formula & symmetry & system & theory & remark & ΔE_sub [eV] \\
\hline
rock-salt CrN & Fm-3m & Pt substituting for Cr, 1 in 16 & DFT (r2SCAN) & not the ground state & 4.11 \\
KLa2TaO6 & R3 & Cs substituting for K, 1 in 4 & r2SCAN+D3(BJ) & - & 0.64 \\